cobalt sulfoantimonide [P213], neutral Co vacancy, 24-atom cell, μi = μi(pure element)
functional: revPBE
remark: doubtful: it includes the strain energy of another functional's geometry
formation enthalpy: 2.10 eV

Mg2 O3 Zn1 [P-3m1], neutral Mg-on-Zn antisite, 48-atom cell, μi = μi(pure element)
functional: r²SCAN
formation enthalpy: -2.91 eV

Al3 As4 Ga1 [Pm], neutral As vacancy (site 7 of 8), 32-atom cell, μi = μi(pure element)
functional: SevenNet-0 (machine-learned potential)
formation enthalpy: 3.47 eV

Al2 Ga4 N5 P1 [P3m1], neutral Al vacancy (next to 1 N), 36-atom cell, μi = μi(pure element)
functional: GGA-PBE
remark: doubtful: it includes the strain energy of another functional's geometry
formation enthalpy: -0.01 eV

ZrW2 [I41/amd], neutral W-on-Zr antisite, under -2.4% of biaxial strain in the (001) plane, 24-atom cell, W-rich
functional: GGA-PBEsol
remark: doubtful: it includes the strain energy of another functional's geometry
formation enthalpy: 1.44 eV

Al2 C3 Zr5 [C2/m], neutral B interstitial defect, 30-atom cell, μi = μi(pure element)
functional: GGA-PBEsol
formation enthalpy: -0.15 eV

chromium silicon tritelluride, neutral Si-on-Cr antisite in a sheet, 30-atom cell, μi = μi(pure element)
functional: SevenNet-0+D3(BJ) (machine-learned potential)
formation enthalpy: 0.83 eV

Ba2 O6 Ti1 Zr1 [Amm2], neutral Zr-on-Ba antisite, 30-atom cell, μi = μi(pure element)
functional: GGA-PBEsol
formation enthalpy: 2.66 eV

wurtzite indium(III) nitride [P63mc], neutral Cu interstitial defect, nitrogen-rich, 36 atoms/cell
functional: LDA
formation enthalpy: 2.61 eV

Al1 As6 In7 Sb2 [Pm], neutral As vacancy (site 6 of 6), 32-atom cell, μi = μi(pure element)
functional: GGA-PBEsol
formation enthalpy: 2.20 eV

alpha-niobium subcarbide [Pnma], neutral Nb interstitial, carbon-rich, 24 atoms/cell
functional: RPBE
remark: doubtful: it includes the strain energy of another functional's geometry
formation enthalpy: 7.91 eV

zinc-blende GaSb [F-43m], neutral Ga vacancy, 32-atom cell, Sb-rich
functional: r²SCAN
remark: doubtful
formation enthalpy: 1.47 eV

Al1 In3 N4 [Pm], neutral In vacancy (site 2 of 3), 32-atom cell, μi = μi(pure element)
functional: PET-OMat-S (machine-learned potential)
formation enthalpy: 5.96 eV

HfZr2TiO8 [Cmmm], neutral Ti-on-Zr antisite, 24-atom cell, from the pure elements
functional: SevenNet-l3i5 (machine-learned potential)
formation enthalpy: 0.91 eV

GeSiO4 [P21/c], neutral Ge vacancy, 36-atom cell, from the pure elements
functional: r²SCAN
remark: doubtful: it includes the strain energy of another functional's geometry
formation enthalpy: 11.97 eV

Be4 Ni1 Si1 [F-43m], neutral Ni vacancy, 24-atom cell, μi = μi(pure element)
functional: r²SCAN
remark: doubtful: it includes the strain energy of another functional's geometry
formation enthalpy: 2.31 eV

Cs2NaAlCl6 [Fm-3m], neutral Cl vacancy, 30-atom cell, from the pure elements
functional: MACE-MPA-0+D3(BJ) (machine-learned potential)
formation enthalpy: 3.24 eV

La2 Lu1 O6 Y1 [Pm], neutral O vacancy (next to 1 La, 2 Lu and 1 Y), 30-atom cell, μi = μi(pure element)
functional: GGA-PBE
remark: doubtful: it includes the strain energy of another functional's geometry
formation enthalpy: 6.30 eV

In2PAs [R3m], neutral As vacancy (site 2 of 2), 32-atom cell, from the pure elements
functional: GGA-PBEsol
formation enthalpy: 2.28 eV

Al1 Na1 Si1 [P4/nmm], neutral Si vacancy, 24-atom supercell at +0.75% equibiaxial strain parallel to (001), pure elements as reservoirs
functional: PET-OMAD-S (machine-learned potential)
formation enthalpy: 1.26 eV

Pt1 Sn4 [C2/c], neutral O interstitial defect, tin-rich, 30 atoms/cell
functional: r²SCAN
formation enthalpy: -1.85 eV

Cs2 I3 Rb1 [I4/mmm], neutral Rb-on-Cs antisite, 30-atom cell, μi = μi(pure element)
functional: GGA-PBEsol
formation enthalpy: 0.12 eV

In4P3Sb [Amm2], neutral In vacancy (next to 3 P and 1 Sb), 32-atom cell, from the pure elements
functional: MACE-MPA-0 (machine-learned potential)
formation enthalpy: 1.65 eV

Mo1 N2 Ru1 [P63/mmc], neutral Ru vacancy, 32-atom cell, μi = μi(pure element)
functional: rSCAN
remark: doubtful: it includes the strain energy of another functional's geometry
formation enthalpy: -2.71 eV

SnSi4Ge5 [Cm], neutral Si vacancy (site 1 of 2), 30-atom cell, from the pure elements
functional: GGA-PBE
remark: doubtful: it includes the strain energy of another functional's geometry
formation enthalpy: 1.21 eV

diamond-cubic germanium, neutral monovacancy, 32-atom cell, μi = μi(pure element)
functional: GFN1-xTB (tight binding)
formation enthalpy: 1.14 eV
experiment: Ge (diamond cubic, Fd-3m): vacancy formation energy 2 eV (approximate, charged vacancies, quenching)

Ba2 Bi1 O6 Ta1 [Pm], neutral Ba vacancy, 30-atom cell, μi = μi(pure element)
functional: revPBE
remark: doubtful: it includes the strain energy of another functional's geometry
formation enthalpy: 5.73 eV

In1 N3 Sc1 Y1 [I4mm], neutral N vacancy (next to 1 In, 4 Sc and 1 Y), 30-atom cell, μi = μi(pure element)
functional: r²SCAN
formation enthalpy: 3.01 eV

MoSSe [P-3m1], neutral Se vacancy, 24-atom cell, from the pure elements
functional: PET-OMat-S+D3(BJ) (machine-learned potential)
formation enthalpy: 2.96 eV

Mo1 Se2 Te2 W1 [P3m1], neutral W-on-Se antisite (next to 3 Mo), 24-atom cell, μi = μi(pure element)
functional: SevenNet-l3i5 (machine-learned potential)
remark: doubtful: it includes the strain energy of another functional's geometry
formation enthalpy: 5.67 eV

HfO2 [Pca21], neutral O vacancy (4-fold site), 24-atom cell, O-rich
functional: WC
remark: doubtful: it includes the strain energy of another functional's geometry
formation enthalpy: 6.47 eV

Al1 Ga1 N6 Sr6 [P-6], neutral H interstitial defect, 28-atom cell, μi = μi(pure element)
functional: SevenNet-0+D3(BJ) (machine-learned potential)
formation enthalpy: -0.69 eV